Simulation summary

Q: What does r2SCAN give for Sr2GaAl7 (space group #115)?
A: The average QTAIM atomic volume of Sr is 19.8 Å³, the average QTAIM atomic volume of Ga is 26.7 Å³ and the average QTAIM atomic volume of Al is 22.1 Å³.

Task: estimate the r2SCAN result for ErCo2Ge2 (space group #139).
Answer: C_abs/V of a small sphere in water (400–700 nm) 17 μm²/μm³ and C_abs/V of a small sphere in water (700–1350 nm) 8.3 μm²/μm³

Q: What does r²SCAN+rVV10 give for C26H24Cd2N6O14 (space group #2)?
A: The 45 component of the elastic stiffness tensor in Voigt notation is 1.1 GPa, the 46 component of the elastic stiffness tensor in Voigt notation is 1.9 GPa and the 56 component of the elastic stiffness tensor in Voigt notation is 3.1 GPa.

Task: estimate the r²SCAN+U result for Rb2PuI2Br4 (space group #12).
Answer: rubidium electric field gradient (Vzz) 0.46 ×10²¹ V/m², ηQ(Rb) 0.05, Rb quadrupolar coupling constant CQ (absolute value) 1.48 MHz, frequency of the uppermost Rb NQR line 0.742 MHz, iodine electric field gradient (Vzz) 18.9 ×10²¹ V/m² and ηQ(I) 0.01

Task: estimate the r2SCAN result for RuIrZnGe (space group #216).
Answer: CIELAB lightness L* 72, CIELAB red-green coordinate a* -2, b* (CIELAB color) -3 and CIELAB chroma 3

Q: What does HSE06 give for K3BiPu2Se6 (space group C2/m)?
A: The computed band-gap energy is 2.7 eV.

Task: estimate the r²SCAN + spin-orbit coupling result for Ac2MgTiS6 (space group #12).
Answer: VB spin splitting 0.00 meV, valence-band spin-splitting constant 0.00 eV Å, conduction band spin-splitting energy 0.00 meV and spin-splitting coefficient αCB 0.00 eV Å

Task: estimate the r2SCAN result for Fe3Te4 (space group #148).
Answer: formation energy 0.0 eV per atom

Q: What does r²SCAN+U give for NiP4O12 (space group #15)?
A: The electron DOS effective mass is 10 mₑ, the 300 K effective density of conduction-band states NC is 8.3e+20 cm⁻³, the energy separation to the next conduction band of the same spin is 0.00 eV, the exchange splitting between the conduction band minima of the two spin channels is 0.47 eV, the effective mass (holes) is 4.4 mₑ and the valence band DOS mass is 4.7 mₑ.

Task: estimate the HSE06 result for NiRuF6 (space group R-3).
Answer: computed band-gap energy 2.5 eV

Q: What does r2SCAN give for Pt8Zn2Sb (space group #12)?
A: The ε″ (interband, 3 eV) is 13 and the ε″ (interband, 5 eV) is 6.8.

Task: estimate the r²SCAN+rVV10 result for C13H11Cl2NO4 (space group P-1).
Answer: dNN(H–O) 0.99 Å, dNN(H–N) 1.05 Å, dNN(C–H) 1.08 Å, dNN(C–O) 1.22 Å, dNN(C–N) 1.34 Å and nearest-neighbour spacing d(C–C) 1.36 Å

Task: estimate the r2SCAN result for TaPt12Sn3 (space group #123).
Answer: tantalum 5d density of states at the Fermi energy per eV per tantalum atom 0.22, platinum 5d density of states at the Fermi energy per eV per platinum atom 0.17, tin 5s density of states at the Fermi energy per eV per tin atom 0.005 and tin 5p density of states at the Fermi energy per eV per tin atom 0.24

Q: What does r²SCAN+rVV10 give for PtB2S4O16 (space group P-1)?
A: The B/G ratio is 1.54, the longitudinal wave speed cL is 3.87 km/s, the transverse wave speed cT is 2.28 km/s, the average sound speed v_avg is 2.53 km/s, the Debye temperature TD is 326 K and the minimum lattice thermal conductivity is 0.88 W m⁻¹ K⁻¹.

Task: estimate the r²SCAN+U result for Rb2LiPuI5 (space group Cmc21).
Answer: average QTAIM atomic volume of Rb 31.0 Å³, average QTAIM atomic volume of Li 4.3 Å³, average QTAIM atomic volume of Pu 26.7 Å³ and average QTAIM atomic volume of I 58.4 Å³

Task: estimate the HSE06 result for BaBiBr (space group #11).
Answer: computed Eg (with SOC) 0.32 eV